DFT results

SCAN0 run on ordered CaBiO2I0.25Br0.75 [Cm, no. 8], -1.5% (010) biaxial strain finished: calculated smallest direct gap = 5.275 eV
hybrid DFT (HSE06) run on ordered K2PtTe1.5Se0.5 [Cm, no. 8], -0.8% (100) biaxial strain finished: calculated smallest direct gap = 2.071 eV
hybrid DFT (HSE06) run on ordered Cs0.5K0.5GeSb [P3m1, no. 156], at the lattice parameters of CsKGe2As2 finished: calculated smallest direct gap = 1.348 eV, median energy of the optical transitions = 3.783 eV
HSE06+D3 run on Sb2Se2Te [R3m, no. 160], strained +1.5% in shear between [11-20] and [1-100] finished: calculated smallest direct gap = 0.643 eV, energy relative to the unstrained cell = 0.465 meV/atom, shear stress = 0.482 GPa